DFT results

[MACE-MPA-0 (machine-learned potential)] MgHg2CdS4 (No. 8): softest optical mode frequency at q = 0 (negative if unstable) = 27.19 cm-1